{"formula": "ZrSnO4", "sg": "I4_1md, #109", "xc": "DFT (PBEsol)", "atomic volume [A^3/atom]": 12.5}
{"formula": "CuPN2", "sg": "I-42d", "xc": "DFT (PBEsol)", "atomic volume [A^3/atom]": 9.5}